crystal	method	remark	result
reaction of adsorbed Al(CH$_{3}$)$_{3}$Cl with adsorbed MoO$_{2}$Cl to form adsorbed Al(CH$_{3}$)$_{2}$Cl and MoO$_{2}$(CH$_{3}$)Cl on Mo(110)	harmonic transition-state theory on optB88-vdW//rev-vdW-DF2	the same calculation in rev-vdW-DF2 missed its lab check on barriers; a pose with a barely broken bond is lower; a lower minimum lies just before the saddle; only an estimate, as no saddle converged; further bonds break past the saddle	log10 of the forward rate constant in site⁻¹ s⁻¹ at 200 °C and unit coverages 5.8; log10 of the forward rate constant in site⁻¹ s⁻¹ at 300 °C and unit coverages 6.6; log10 of the forward rate constant in site⁻¹ s⁻¹ at 400 °C and unit coverages 7.2
the reaction CHCHCCH* + O* → CHCCHC* + OH* on Ru(10-11)	harmonic transition-state theory on optB88-vdW//rev-vdW-DF2	the same calculation in rev-vdW-DF2 missed its lab check on barriers	log10 of the forward rate constant in site⁻¹ s⁻¹ at 200 °C and unit coverages -1.0; log10 of the forward rate constant in site⁻¹ s⁻¹ at 300 °C and unit coverages 1.5; log10 of the forward rate constant in site⁻¹ s⁻¹ at 400 °C and unit coverages 3.2; log10 of the reverse reaction rate per site in s⁻¹ at unit coverages and 300 °C 4.1
H loss from cyclo[CCH$_{2}$CH$_{2}$CCHCH$_{2}$CH$_{2}$CH]* to the surface, giving cyclo[CCCH$_{2}$CH$_{2}$CCHCH$_{2}$CH$_{2}$]* + H*, on Ir(211)	harmonic transition-state theory on optB88-vdW//rev-vdW-DF2	the same calculation in rev-vdW-DF2 missed its lab check on barriers	base-10 logarithm of the forward reaction rate constant in s⁻¹ at 200 °C 12.6; base-10 logarithm of the forward reaction rate constant in s⁻¹ at 300 °C 12.7; base-10 logarithm of the forward reaction rate constant in s⁻¹ at 400 °C 12.7; log10 of the reverse reaction rate per site in s⁻¹ at unit coverages and 300 °C 4.6
SiHOC(CH$_{3}$)(CHC(CH$_{3}$)(O))* → SiOC(CH$_{3}$)(CHC(CH$_{3}$)(O))* + H* on Rh(111)	harmonic transition-state theory on optB88-vdW//rev-vdW-DF2	the same calculation in rev-vdW-DF2 missed its lab check on barriers	base-10 logarithm of the forward reaction rate constant in s⁻¹ at 200 °C 10.8; base-10 logarithm of the forward reaction rate constant in s⁻¹ at 300 °C 11.3; base-10 logarithm of the forward reaction rate constant in s⁻¹ at 400 °C 11.6; log10 of the reverse reaction rate per site in s⁻¹ at unit coverages and 300 °C 10.5
loss of one F atom from adsorbed SiF$_{2}$N(CH$_{3}$)$_{2}$ to the surface, forming SiFN(CH$_{3}$)$_{2}$* and F*, on Si-terminated TiSi$_{2}$ (C54) (111)	harmonic transition-state theory on RPBE//rev-vdW-DF2	-	base-10 logarithm of the forward reaction rate constant in s⁻¹ at 200 °C 6.5; base-10 logarithm of the forward reaction rate constant in s⁻¹ at 300 °C 7.8; base-10 logarithm of the forward reaction rate constant in s⁻¹ at 400 °C 8.7; log10 of the reverse reaction rate per site in s⁻¹ at unit coverages and 300 °C 13.0
reaction Mo(Cp)* + H* → Mo* + CpH* on Mo/Si-terminated tetragonal MoSi2(110)	harmonic transition-state theory on optB88-vdW//rev-vdW-DF2	the same calculation in rev-vdW-DF2 missed its lab check on barriers; the saddle has no imaginary mode on a rigid slab; the saddle is only one stage's, and another may be higher; DFT didn't follow the whole path	log10 of the forward rate constant in site⁻¹ s⁻¹ at 200 °C and unit coverages -11.6; log10 of the forward rate constant in site⁻¹ s⁻¹ at 300 °C and unit coverages -7.5; log10 of the forward rate constant in site⁻¹ s⁻¹ at 400 °C and unit coverages -4.6; log10 of the reverse reaction rate per site in s⁻¹ at unit coverages and 300 °C 7.6
conversion of surface-bound TiCpCl3 and Al(CH$_{3}$)$_{2}$Cl into surface-bound TiCpCl2 and Al(CH$_{3}$)$_{2}$Cl$_{2}$ on aluminum-terminated Al$_{3}$Ti(110)	harmonic transition-state theory on rev-vdW-DF2	this method missed its lab check on barriers; an adsorbate has partly split; only an estimate, as no saddle converged	log10 of the forward rate constant in site⁻¹ s⁻¹ at 200 °C and unit coverages 11.6; log10 of the forward rate constant in site⁻¹ s⁻¹ at 300 °C and unit coverages 11.4; log10 of the forward rate constant in site⁻¹ s⁻¹ at 400 °C and unit coverages 11.3